Computed values

* hexagonal Mn<sub>2</sub>NiCo (#187): MACE-MPA-0 (machine-learned potential) bulk elastic modulus 173 GPa
* monoclinic Zn<sub>2</sub>Hg<sub>4</sub>SnCdTe<sub>8</sub> (#8): r²SCAN conduction-band effective mass 0.09 m_0